Computed values

Formula, Symmetry, Case, Theory, Remark, Result
Pb2ZrTiO6, Pmm2, -, GGA-PBEsol, -, lattice constant a 4.008 Å; b-axis lattice constant 7.933 Å; c 4.265 Å; mass density 7.953 g/cm3; mean nearest-neighbour distance 2.034 Å; distance from lead to the closest atom in its first coordination shell 2.480 Å
Rb2NaBiCl6, P4/mmm, +1% biaxial strain in the (001) plane, GGA-PBE, -, lattice constant a 5.517 Å; c 11.35 Å; mass density 2.960 g/cm3; mean nearest-neighbour distance 2.863 Å; distance from chlorine to the closest atom in its first coordination shell 2.666 Å; largest Cl–ligand distance in the first coordination shell 2.758 Å
TlCu4Se3, P4/mmm, -, r²SCAN, -, DOS within ~0.2 eV of EF 0.370 states/eV per atom
MgZnTe2, P3m1, -, GGA-PBEsol, -, mean atomic volume 30.5 A^3/atom
Ge7C, R3, -, LDA, without LO-TO splitting, highest Γ-point phonon frequency 567 cm⁻¹
Nd2CrSbO6, I4mm, -, PBE+U, -, lattice constant a 5.329 Å; c 10.60 Å
PtNi3Ge4, Cmmm, -, WC, -, DOS within ~0.2 eV of EF 0.497 states/eV per atom
AuCuSn2, C2/m, -2% uniaxial strain along [001], GGA-PBE, -, mean atomic volume 21.4 A^3/atom
rock-salt LaAs, -, -, revPBE, doubtful, DOS within ~0.2 eV of EF 0.073 states/eV per atom
GeSc2Se2Te2, Imm2, -, MACE-MPA-0 (machine-learned potential), -, mean atomic volume 26.8 A^3/atom
InB5P6, Cm, -, PET-OMAD-S (machine-learned potential), -, isotropic shear modulus μ (Hill approximation) 96.46 GPa; VRH Young's modulus 234.2 GPa
TaMo6, Fmmm, uniaxially strained by +1% along [010], PET-MAD-S 1.6 (machine-learned potential), -, mean atomic volume 16.1 A^3/atom
AlB2N2As, Cm, -, LDA, -, mh* (harmonic average over directions) 1.012 m₀
Al6InN7, R-3m, -, GGA-PBEsol, -, electron effective mass 0.65 m₀
MgCdIn4O8, F-43m, -1% uniaxial strain along [110], GGA-PBEsol, -, mass density 6.427 g/cm3; mean nearest-neighbour distance 2.130 Å; distance from oxygen to the closest atom in its first coordination shell 2.062 Å; largest O–ligand distance in the first coordination shell 2.212 Å; average transverse strain 0.331 %
HfVN2, P-6m2, in the HfTaN2 lattice, optB88-vdW, -, DOS within ~0.2 eV of EF 0.480 states/eV per atom; average electron speed at the Fermi level 2.855 10⁵ m/s